Within r2SCAN, an O atom (bonded to 2 Ga and 1 Zn; 3.77 Å from the defect) at interstitial H (charge +1; as a hydroxyl; nearest metals Ga at 2.5 Å, Ga at 2.5 Å, Ga at 2.8 Å, Zn at 3.1 Å and Zn at 3.3 Å) in amorphous gallium zinc oxide with an atomic Ga:Zn ratio of 5:1 (remark: not checked against measurements; a learned potential made the glass; without the cell's charged background, about 0.2 eV higher per unit of positive charge; with the core hole its sign may differ) is found to have an initial-state O 1s core-level binding energy shift relative to the O average in the defect-free film of 0.09 eV and an initial-state O 1s core-level binding energy shift relative to the same atom in the defect-free structure of 0.05 eV.
Within r2SCAN, an O atom (bonded to 2 In and 1 Ga; 2.44 Å from the defect) at interstitial H (charge +1; as a hydroxyl; nearest metals Ga at 2.4 Å, Ga at 2.5 Å, Ga at 3.2 Å, Ga at 3.2 Å and In at 3.5 Å) in amorphous In-Ga-Zn-O (In:Ga:Zn = 2:3:1) (remark: not checked against measurements; a learned potential made the glass; includes a lasting rearrangement of the glass; without the cell's charged background, about 0.2 eV higher per unit of positive charge; with the core hole its sign may differ) is found to have an initial-state O 1s core-level binding energy shift relative to the O average in the defect-free film of -0.04 eV and an initial-state O 1s core-level binding energy shift relative to the same atom in the defect-free structure of 0.18 eV.
Within r2SCAN, an O atom (bonded to 1 In, 1 Ga and 1 Zn; 3.69 Å from the defect) at interstitial H (charge +1; as a hydroxyl; nearest metals Zn at 2.4 Å, Zn at 2.6 Å, Zn at 2.8 Å, Ga at 2.9 Å and In at 3.0 Å) in amorphous In-Ga-Zn oxide (In:Ga:Zn = 1:1:2) (remark: not checked against measurements; a learned potential made the glass; includes a lasting rearrangement of the glass; without the cell's charged background, about 0.2 eV higher per unit of positive charge; with the core hole its sign may differ) is found to have an initial-state O 1s core-level binding energy shift relative to the O average in the defect-free film of -0.21 eV and an initial-state O 1s core-level binding energy shift relative to the same atom in the defect-free structure of 0.12 eV.
Within r2SCAN, an O atom (bonded to 2 Ga and 1 Zn; 3.64 Å from the defect) at an O vacancy (charge +2; the missing O was bonded to 2 Ga and 1 Zn; nearest metals Ga at 2.3 Å, Zn at 2.3 Å, Ga at 2.4 Å, Ga at 3.1 Å and Ga at 3.4 Å) in amorphous gallium zinc oxide with an atomic Ga:Zn ratio of 2:1 (remark: not checked against measurements; a learned potential made the glass; without the cell's charged background, about 0.2 eV higher per unit of positive charge; with the core hole its sign may differ) is found to have an initial-state O 1s core-level binding energy shift relative to the O average in the defect-free film of 0.11 eV and an initial-state O 1s core-level binding energy shift relative to the same atom in the defect-free structure of 0.39 eV.
Within r2SCAN, an O atom (neighbours Ga at 1.86 Å (which has 4 O), Ga at 1.90 Å (4 O), Ga at 1.92 Å (4 O); 3.82 Å from the defect) at an O vacancy (charge +2; the missing O was bonded to 1 In and 2 Ga; nearest metals In at 1.9 Å, Ga at 2.0 Å, Ga at 2.6 Å, Ga at 2.7 Å and In at 3.3 Å) in amorphous indium gallium oxide with an atomic In:Ga ratio of 1:5 (remark: not checked against measurements; a learned potential made the glass; includes a lasting rearrangement of the glass; without the cell's charged background, about 0.2 eV higher per unit of positive charge; with the core hole its sign may differ) is found to have an initial-state O 1s core-level binding energy shift relative to the O average in the defect-free film of 0.90 eV and an initial-state O 1s core-level binding energy shift relative to the same atom in the defect-free structure of 0.98 eV.
Within r2SCAN, an O atom (bonded to 3 In and 1 Zn; 2.80 Å from the defect) at an O vacancy (charge +2; the missing O was bonded to 3 In; nearest metals In at 2.0 Å, In at 2.5 Å, In at 3.4 Å, In at 3.5 Å and In at 3.7 Å) in amorphous In-Zn oxide (In:Zn = 2:1) (remark: not checked against measurements; a learned potential made the glass; without the cell's charged background, about 0.2 eV higher per unit of positive charge; with the core hole its sign may differ) is found to have an initial-state O 1s core-level binding energy shift relative to the O average in the defect-free film of 0.01 eV and an initial-state O 1s core-level binding energy shift relative to the same atom in the defect-free structure of 0.12 eV.
An O atom (bonded to 1 In and 3 Zn; 2.90 Å from the defect) at an O vacancy holding one H (charge -1; as H on metal; the missing O was bonded to 1 In and 3 Zn; nearest metals In at 1.7 Å, Zn at 1.9 Å, Zn at 2.0 Å, Zn at 2.2 Å and Zn at 3.1 Å) in amorphous indium zinc oxide with an atomic In:Zn ratio of 1:3 was studied in r2SCAN (remark: not checked against measurements; a learned potential made the glass; it may ionize in a larger cell; metals trap two of the electrons, and in HSE06 such forms are almost never as stable as charge +1; without the cell's charged background, about 0.2 eV higher per unit of positive charge; with the core hole its sign may differ), where its initial-state O 1s core-level binding energy shift relative to the O average in the defect-free film equals -0.58 eV and its initial-state O 1s core-level binding energy shift relative to the same atom in the defect-free structure equals -0.17 eV.
Within r2SCAN, an O atom (neighbours Ga at 1.78 Å (which has 4 O), In at 2.04 Å (5 O), In at 2.13 Å (5 O)) in amorphous In-Ga-Zn-O (In:Ga:Zn = 1:3:2) (defect-free quenched configuration #8) (remark: not checked against measurements; a learned potential made the glass) is found to have an initial-state O 1s core-level binding energy shift relative to the O average in the defect-free film of -0.54 eV.
An O atom (bonded to 3 Ga; 2.79 Å from the defect) at an O vacancy (charge 0; the missing O was bonded to 3 Ga; nearest metals Ga at 1.6 Å, Ga at 1.7 Å, Ga at 2.3 Å, Ga at 2.9 Å and Ga at 3.1 Å) in amorphous indium gallium oxide with an atomic In:Ga ratio of 1:2 was studied in r2SCAN (remark: not checked against measurements; a learned potential made the glass; with the core hole its sign may differ), where its initial-state O 1s core-level binding energy shift relative to the O average in the defect-free film equals 0.27 eV and its initial-state O 1s core-level binding energy shift relative to the same atom in the defect-free structure equals -0.05 eV.
An O atom (bonded to 2 Ga and 1 Zn; 2.84 Å from the defect) at an O vacancy (charge +2; the missing O was bonded to 1 Ga and 2 Zn; nearest metals Ga at 2.3 Å, Zn at 2.4 Å, Zn at 2.9 Å, Ga at 2.9 Å and Ga at 3.1 Å) in amorphous gallium zinc oxide with an atomic Ga:Zn ratio of 1:1 was studied in r2SCAN (remark: not checked against measurements; a learned potential made the glass; without the cell's charged background, about 0.2 eV higher per unit of positive charge; with the core hole its sign may differ), where its initial-state O 1s core-level binding energy shift relative to the O average in the defect-free film equals 0.67 eV and its initial-state O 1s core-level binding energy shift relative to the same atom in the defect-free structure equals 0.43 eV.
Within r2SCAN, an O atom (bonded to 3 Ga; 3.50 Å from the defect) at interstitial H (charge +1; as a hydroxyl; nearest metals Ga at 2.3 Å, Ga at 2.4 Å, Ga at 2.4 Å, Ga at 2.5 Å and Ga at 2.9 Å) in amorphous Ga2O3 (a-Ga2O3) (remark: not checked against measurements; a learned potential made the glass; without the cell's charged background, about 0.2 eV higher per unit of positive charge; with the core hole its sign may differ) is found to have an initial-state O 1s core-level binding energy shift relative to the O average in the defect-free film of 0.69 eV and an initial-state O 1s core-level binding energy shift relative to the same atom in the defect-free structure of 0.25 eV.
An O atom (bonded to 1 In, 1 Ga and 1 Zn; 3.65 Å from the defect) at an O vacancy with one H 3.3 Å away (charge -1; as H on metal; the missing O was bonded to 2 Ga and 1 Zn; the metals nearest to the vacant site are In at 1.5 Å, Ga at 1.8 Å, Zn at 2.1 Å, In at 3.2 Å and Ga at 3.3 Å) in amorphous In-Ga-Zn oxide (In:Ga:Zn = 1:2:1) was studied in r2SCAN (remark: not checked against measurements; a learned potential made the glass; metals trap two of the electrons, and in HSE06 such forms are almost never as stable as charge +1; without the cell's charged background, about 0.2 eV higher per unit of positive charge; with the core hole its sign may differ), where its initial-state O 1s core-level binding energy shift relative to the O average in the defect-free film equals -0.85 eV and its initial-state O 1s core-level binding energy shift relative to the same atom in the defect-free structure equals -0.16 eV.
An O atom (bonded to 3 In and 1 Zn; 3.11 Å from the defect) at an O vacancy holding one H (charge +1; as H on metal; the missing O was bonded to 3 In; nearest metals In at 2.0 Å, In at 2.3 Å, In at 2.3 Å, Zn at 3.0 Å and In at 3.4 Å) in amorphous indium zinc oxide with an atomic In:Zn ratio of 5:1 was studied in r2SCAN (remark: not checked against measurements; a learned potential made the glass; without the cell's charged background, about 0.2 eV higher per unit of positive charge; with the core hole its sign may differ), where its initial-state O 1s core-level binding energy shift relative to the O average in the defect-free film equals 0.46 eV and its initial-state O 1s core-level binding energy shift relative to the same atom in the defect-free structure equals 0.11 eV.
An O atom (bonded to 3 In and 1 Zn; to 3 In without the defect; 2.83 Å from the defect) at an O vacancy holding one H (charge -1; as H on metal; the missing O was bonded to 2 In and 2 Zn; nearest metals Zn at 1.9 Å, In at 1.9 Å, Zn at 2.4 Å, In at 2.6 Å and Zn at 3.0 Å) in amorphous indium zinc oxide with an atomic In:Zn ratio of 1:2 was studied in r2SCAN (remark: not checked against measurements; a learned potential made the glass; it may ionize in a larger cell; metals trap two of the electrons, and in HSE06 such forms are almost never as stable as charge +1; without the cell's charged background, about 0.2 eV higher per unit of positive charge; with the core hole its sign may differ), where its initial-state O 1s core-level binding energy shift relative to the O average in the defect-free film equals -0.25 eV and its initial-state O 1s core-level binding energy shift relative to the same atom in the defect-free structure equals -0.10 eV.
An O atom (bonded to 3 In; to 3 In and 1 Zn without the defect; 2.54 Å from the defect) at an O vacancy with one H 2.2 Å away (charge -1; as H on metal; the missing O was bonded to 1 In, 1 Ga and 2 Zn; the metals nearest to the vacant site are Zn at 1.4 Å, Ga at 1.5 Å, Zn at 2.0 Å, In at 2.4 Å and Zn at 3.4 Å) in amorphous In-Ga-Zn oxide (In:Ga:Zn = 4:2:3) was studied in r2SCAN (remark: not checked against measurements; a learned potential made the glass; it may ionize in a larger cell; metals trap two of the electrons, and in HSE06 such forms are almost never as stable as charge +1; without the cell's charged background, about 0.2 eV higher per unit of positive charge; with the core hole its sign may differ), where its initial-state O 1s core-level binding energy shift relative to the O average in the defect-free film equals -0.20 eV and its initial-state O 1s core-level binding energy shift relative to the same atom in the defect-free structure equals -0.23 eV.
An O atom (of a hydroxyl; neighbours Zn at 2.06 Å (which has 5 O), Zn at 2.14 Å (6 O), In at 2.18 Å (6 O); H at 0.972 Å; 0.97 Å from the defect) at interstitial H (charge +1; as a hydroxyl; nearest metals Zn at 2.5 Å, Zn at 2.5 Å, Zn at 2.5 Å, In at 2.7 Å and In at 2.8 Å) in amorphous indium zinc oxide with an atomic In:Zn ratio of 1:1 was studied in r2SCAN (remark: not checked against measurements; a learned potential made the glass; includes a lasting rearrangement of the glass; without the cell's charged background, about 0.2 eV higher per unit of positive charge; with the core hole its sign may differ), where its initial-state O 1s core-level binding energy shift relative to the O average in the defect-free film equals 0.88 eV and its initial-state O 1s core-level binding energy shift relative to the same atom in the defect-free structure equals 1.22 eV.
An O atom (bonded to 4 In; 3.20 Å from the defect) at interstitial H (charge +1; as a hydroxyl; nearest metals Ga at 2.5 Å, In at 2.6 Å, In at 2.6 Å, In at 2.9 Å and In at 3.1 Å) in amorphous In-Ga-Zn-O (In:Ga:Zn = 5:1:3) was studied in r2SCAN (remark: not checked against measurements; a learned potential made the glass; without the cell's charged background, about 0.2 eV higher per unit of positive charge; with the core hole its sign may differ), where its initial-state O 1s core-level binding energy shift relative to the O average in the defect-free film equals 0.36 eV and its initial-state O 1s core-level binding energy shift relative to the same atom in the defect-free structure equals 0.17 eV.
Within r2SCAN, an O atom (neighbours Ga at 1.82 Å (which has 4 O), Zn at 1.92 Å (4 O), In at 2.10 Å (4 O); 2.59 Å from the defect) at an O vacancy with one H 2.1 Å away (charge -1; as H on metal; the missing O was bonded to 2 In, 1 Ga and 1 Zn; the metals nearest to the vacant site are In at 1.3 Å, In at 2.1 Å, Ga at 2.3 Å, Zn at 2.7 Å and Ga at 3.4 Å) in amorphous InGaZnO4 quenched at 3 K/ps (remark: not checked against measurements; a learned potential made the glass; metals trap two of the electrons, and in HSE06 such forms are almost never as stable as charge +1; without the cell's charged background, about 0.2 eV higher per unit of positive charge; with the core hole its sign may differ) is found to have an initial-state O 1s core-level binding energy shift relative to the O average in the defect-free film of -0.30 eV and an initial-state O 1s core-level binding energy shift relative to the same atom in the defect-free structure of -0.61 eV.
Within r2SCAN, an O atom (bonded to 1 In, 2 Ga and 1 Zn; 3.31 Å from the defect) at an O vacancy (charge 0; the missing O was bonded to 1 In, 1 Ga and 1 Zn; nearest metals Ga at 1.5 Å, In at 1.8 Å, Zn at 2.5 Å, Ga at 3.3 Å and Ga at 3.5 Å) in amorphous In-Ga-Zn-O (In:Ga:Zn = 1:4:1) (remark: not checked against measurements; a learned potential made the glass; with the core hole its sign may differ) is found to have an initial-state O 1s core-level binding energy shift relative to the O average in the defect-free film of 0.65 eV and an initial-state O 1s core-level binding energy shift relative to the same atom in the defect-free structure of 0.13 eV.
An O atom (bonded to 4 In; 3.07 Å from the defect) at interstitial H (charge -1; as H on metal; nearest metals In at 2.0 Å, In at 2.1 Å, In at 2.4 Å, In at 2.8 Å and In at 3.3 Å) in amorphous In2O3 (a-In2O3) was studied in r2SCAN (remark: not checked against measurements; a learned potential made the glass; usually not the lowest form at this charge; without the cell's charged background, about 0.2 eV higher per unit of positive charge; with the core hole its sign may differ), where its initial-state O 1s core-level binding energy shift relative to the O average in the defect-free film equals 0.15 eV and its initial-state O 1s core-level binding energy shift relative to the same atom in the defect-free structure equals 0.15 eV.
Within r2SCAN, an O atom (bonded to 1 In and 3 Zn; 3.79 Å from the defect) at interstitial H (charge -1; as H on metal; nearest metals Zn at 1.6 Å, Zn at 1.8 Å, Zn at 2.6 Å, Ga at 2.9 Å and Ga at 3.4 Å) in amorphous In-Ga-Zn-O (In:Ga:Zn = 1:3:6) (remark: not checked against measurements; a learned potential made the glass; usually not the lowest form at this charge; includes a lasting rearrangement of the glass; without the cell's charged background, about 0.2 eV higher per unit of positive charge; with the core hole its sign may differ) is found to have an initial-state O 1s core-level binding energy shift relative to the O average in the defect-free film of -0.58 eV and an initial-state O 1s core-level binding energy shift relative to the same atom in the defect-free structure of 0.01 eV.
Within r2SCAN, an O atom (bonded to 4 In; 3.70 Å from the defect) at an O vacancy holding two H (charge +2; as one H on metal and a hydroxyl; the missing O was bonded to 2 In and 1 Ga; nearest metals Ga at 1.9 Å, In at 2.2 Å, In at 2.2 Å, In at 3.4 Å and In at 3.7 Å) in amorphous indium gallium oxide with an atomic In:Ga ratio of 2:1 (remark: not checked against measurements; a learned potential made the glass; without the cell's charged background, about 0.2 eV higher per unit of positive charge; with the core hole its sign may differ) is found to have an initial-state O 1s core-level binding energy shift relative to the O average in the defect-free film of 0.00 eV and an initial-state O 1s core-level binding energy shift relative to the same atom in the defect-free structure of -0.01 eV.
Within r2SCAN, an O atom (bonded to 4 Zn; 2.33 Å from the defect) at an O vacancy holding one H (charge +1; as H on metal; the missing O was bonded to 1 In and 3 Zn; nearest metals Zn at 2.1 Å, Zn at 2.2 Å, Zn at 2.4 Å, In at 2.4 Å and Zn at 3.1 Å) in amorphous indium zinc oxide with an atomic In:Zn ratio of 1:5 (remark: not checked against measurements; a learned potential made the glass; without the cell's charged background, about 0.2 eV higher per unit of positive charge; with the core hole its sign may differ) is found to have an initial-state O 1s core-level binding energy shift relative to the O average in the defect-free film of 0.37 eV and an initial-state O 1s core-level binding energy shift relative to the same atom in the defect-free structure of 0.07 eV.
An O atom (bonded to 3 In; 3.45 Å from the defect) at an O vacancy holding one H (charge -1; as H on metal; the missing O was bonded to 3 In and 1 Ga; nearest metals In at 1.9 Å, In at 2.0 Å, Ga at 2.1 Å, In at 2.7 Å and Ga at 3.7 Å) in amorphous indium gallium oxide with an atomic In:Ga ratio of 3:1 was studied in r2SCAN (remark: not checked against measurements; a learned potential made the glass; it may ionize in a larger cell; metals trap two of the electrons, and in HSE06 such forms are almost never as stable as charge +1; without the cell's charged background, about 0.2 eV higher per unit of positive charge; with the core hole its sign may differ), where its initial-state O 1s core-level binding energy shift relative to the O average in the defect-free film equals -0.14 eV and its initial-state O 1s core-level binding energy shift relative to the same atom in the defect-free structure equals 0.14 eV.
An O atom (bonded to 3 Zn; to 4 Zn without the defect; 3.21 Å from the defect) at an O vacancy (charge +2; the missing O was bonded to 2 Ga and 1 Zn; nearest metals Zn at 2.3 Å, Ga at 2.9 Å, Ga at 2.9 Å, Zn at 3.0 Å and Zn at 3.2 Å) in amorphous gallium zinc oxide with an atomic Ga:Zn ratio of 1:5 was studied in r2SCAN (remark: not checked against measurements; a learned potential made the glass; includes a lasting rearrangement of the glass; without the cell's charged background, about 0.2 eV higher per unit of positive charge; with the core hole its sign may differ), where its initial-state O 1s core-level binding energy shift relative to the O average in the defect-free film equals 0.33 eV and its initial-state O 1s core-level binding energy shift relative to the same atom in the defect-free structure equals 0.04 eV.
Within r2SCAN, an O atom (bonded to 2 In and 1 Ga; 2.75 Å from the defect) at an O vacancy holding one H (charge +1; as H on metal; the missing O was bonded to 3 In and 1 Ga; nearest metals In at 2.0 Å, In at 2.1 Å, Ga at 2.4 Å, In at 2.6 Å and In at 3.8 Å) in amorphous In-Ga oxide (In:Ga = 1:1) (remark: not checked against measurements; a learned potential made the glass; without the cell's charged background, about 0.2 eV higher per unit of positive charge; with the core hole its sign may differ) is found to have an initial-state O 1s core-level binding energy shift relative to the O average in the defect-free film of 0.36 eV and an initial-state O 1s core-level binding energy shift relative to the same atom in the defect-free structure of 0.17 eV.
Within r2SCAN, an O atom (bonded to 1 In and 3 Zn; 3.31 Å from the defect) at an O vacancy (charge 0; the missing O was bonded to 1 In, 1 Ga and 1 Zn; nearest metals Ga at 1.7 Å, Zn at 1.7 Å, In at 2.2 Å, In at 3.0 Å and Zn at 3.3 Å) in amorphous In-Ga-Zn oxide (In:Ga:Zn = 2:1:3) (remark: not checked against measurements; a learned potential made the glass; with the core hole its sign may differ) is found to have an initial-state O 1s core-level binding energy shift relative to the O average in the defect-free film of 0.08 eV and an initial-state O 1s core-level binding energy shift relative to the same atom in the defect-free structure of -0.09 eV.
An O atom (bonded to 1 In and 2 Ga; 2.70 Å from the defect) at an O vacancy with two H 2.1 and 4.1 Å away (charge +2; as one H on metal and a hydroxyl; the missing O was bonded to 1 In and 2 Ga; the metals nearest to the vacant site are Ga at 2.4 Å, In at 2.5 Å, Ga at 2.6 Å, In at 3.2 Å and In at 3.3 Å) in amorphous In-Ga-Zn-O (In:Ga:Zn = 3:2:1) was studied in r2SCAN (remark: not checked against measurements; a learned potential made the glass; without the cell's charged background, about 0.2 eV higher per unit of positive charge; with the core hole its sign may differ), where its initial-state O 1s core-level binding energy shift relative to the O average in the defect-free film equals 0.48 eV and its initial-state O 1s core-level binding energy shift relative to the same atom in the defect-free structure equals 0.49 eV.